| Formula | Space group | System | Functional | Remark | Result |
|---|---|---|---|---|---|
| C | Fd-3m | Ge on C's site next to N on C's site, charge 0, spin 1/2, about Cs symmetry, nucleus: C with 4 C at 1.53 to 1.54 Å, 3.72 Å from the atom with the most spin, mean of 2 alike | r2SCAN on HSE06 geometries | in a test radical the isotropic part was over 25% off the all-electron value | isotropic HFCC for ¹³C 15.0 MHz; ¹³C anisotropic hyperfine parameter b (A∥ = a + 2b) 1.31 MHz |
| 4H-silicon carbide | - | Ga_Si-Ga_Si complex, 4H polytype, charge -1, spin 1/2, on the hexagonal site of Si and the hexagonal site of Si, about Cs symmetry, nucleus: C with 4 Si at 1.87 to 1.89 Å, 2.99 Å from the atom with the most spin, mean of 2 alike | HSE06 | - | isotropic HFCC for ¹³C 2.82 MHz; ¹³C anisotropic hyperfine parameter b (A∥ = a + 2b) 3.11 MHz; local spin population from Voronoi analysis 0.026 electrons; spin-up minus spin-down s occupation in the atom's PAW sphere 0.001 electrons; atomic p spin population ρp (PAW sphere) 0.017 electrons |
| wurtzite AlN | P63mc | C on N's site next to Y on Al's site, charge 0, spin 1/2, about C3v symmetry, nucleus: C with 3 Al at 1.94 Å and 1 Y at 2.22 Å, part of the defect and with the most spin | PBEsol on HSE06 geometries | - | isotropic HFCC for ¹³C 44.6 MHz; ¹³C anisotropic hyperfine parameter b (A∥ = a + 2b) 56.7 MHz; local spin population from Voronoi analysis 0.636 electrons |
| sapphire (alumina) | - | C_Al-C_Al complex, charge +3, spin 1/2, about C1 symmetry, nucleus: C with 3 O at 1.26 to 1.31 Å, part of the defect, 2.83 Å from the atom with the most spin | HSE06 | - | isotropic HFCC for ¹³C -0.20 MHz; ¹³C anisotropic hyperfine parameter b (A∥ = a + 2b) 0.80 MHz; local spin population from Voronoi analysis 0.000 electrons |